DFT results

stibnite diantimony trisulfide, Bi_Sb, on the 4c site with 6 S neighbours at a mean 2.84 Å
functional: DD-RSH-CAM
remark: this charge state isn't settled
distance from the Bi atom to its nearest neighbour, S (charge +2): 2.63 Å
displacement of the Bi atom from the lattice site (charge +2): 0.51 Å
distance from the Bi atom to its nearest neighbour, S (charge -2): 2.63 Å
displacement of the Bi atom from the lattice site (charge -2): 0.23 Å